Computed values

## an isolated pair of neutral Ni and Nb atoms, lowest electronic state found, head-on collision, by centre-of-mass energy
scalar-relativistic LDA results
remark: not checked against measurements
r_min(E = 1 eV): 1.555 Å
r_min(E = 3 eV): 1.502 Å
r_min(E = 10 eV): 1.384 Å
r_min(E = 30 eV): 1.221 Å
r_min(E = 100 eV): 1.003 Å
r_min(E = 300 eV): 0.799 Å

## isolated Tc⁰–Os⁰ atom pair, lowest-lying state found, central collision (b = 0), energy in the centre-of-mass frame
scalar-relativistic PBE0 results
remark: not checked against measurements; lacks spin-orbit coupling, which matters here
r_min(E = 1 eV): 1.681 Å
r_min(E = 3 eV): 1.633 Å
r_min(E = 10 eV): 1.523 Å
r_min(E = 30 eV): 1.369 Å
r_min(E = 100 eV): 1.158 Å

## isolated Ne⁰–Ca⁰ atom pair, lowest-lying state found, central collision (b = 0), energy in the centre-of-mass frame
scalar-relativistic PBE0 results
remark: not checked against measurements
r_min(E = 1000 eV): 0.3901 Å
r_min(E = 3000 eV): 0.2375 Å

## isolated Sn⁰–Tl⁰ atom pair, lowest-lying state found, central collision (b = 0), energy in the centre-of-mass frame
scalar-relativistic r2SCAN results
remark: not checked against measurements
r_min(E = 300 eV): 1.033 Å
r_min(E = 1000 eV): 0.773 Å
r_min(E = 3000 eV): 0.568 Å

## isolated P⁰–Au⁰ atom pair, lowest-lying state found, central collision (b = 0), energy in the centre-of-mass frame
scalar-relativistic LDA results
remark: not checked against measurements
r_min(E = 1 eV): 1.673 Å
r_min(E = 3 eV): 1.613 Å
r_min(E = 10 eV): 1.478 Å
r_min(E = 30 eV): 1.290 Å
r_min(E = 100 eV): 1.049 Å
r_min(E = 300 eV): 0.825 Å

## isolated I⁰–Hf⁰ atom pair, lowest-lying state found, central collision (b = 0), energy in the centre-of-mass frame
scalar-relativistic ωB97M-V results
remark: not checked against measurements
r_min(E = 300 eV): 0.999 Å
r_min(E = 1000 eV): 0.744 Å
r_min(E = 3000 eV): 0.548 Å

## isolated S⁰–Ru⁰ atom pair, lowest-lying state found, central collision (b = 0), energy in the centre-of-mass frame
scalar-relativistic r2SCAN results
remark: not checked against measurements
r_min(E = 1000 eV): 0.544 Å
r_min(E = 3000 eV): 0.3721 Å

## isolated neutral Ag–Ag atom pair, lowest-lying state found, central collision (b = 0), energy in the centre-of-mass frame
scalar-relativistic PBE0 results
remark: not checked against measurements
r_min(E = 1 eV): 2.015 Å
r_min(E = 3 eV): 1.905 Å
r_min(E = 10 eV): 1.712 Å
r_min(E = 30 eV): 1.487 Å
r_min(E = 100 eV): 1.208 Å
r_min(E = 300 eV): 0.949 Å

## isolated Cu⁰–Ru⁰ atom pair, lowest-lying state found, central collision (b = 0), energy in the centre-of-mass frame
scalar-relativistic r2SCAN results
remark: not checked against measurements
r_min(E = 1000 eV): 0.607 Å
r_min(E = 3000 eV): 0.4337 Å

## isolated Co⁰–Tc⁰ atom pair, lowest-lying state found, central collision (b = 0), energy in the centre-of-mass frame
scalar-relativistic PBE0 results
remark: not checked against measurements
r_min(E = 1000 eV): 0.600 Å
r_min(E = 3000 eV): 0.4225 Å

## an isolated pair of neutral Sc and Sr atoms, lowest electronic state found, head-on collision, by centre-of-mass energy
scalar-relativistic PBE0 results
remark: not checked against measurements
r_min(E = 1000 eV): 0.560 Å
r_min(E = 3000 eV): 0.3856 Å

## isolated Sr⁰–Ag⁰ atom pair, lowest-lying state found, central collision (b = 0), energy in the centre-of-mass frame
scalar-relativistic Hartree-Fock results
remark: not checked against measurements
r_min(E = 1000 eV): 0.678 Å
r_min(E = 3000 eV): 0.4781 Å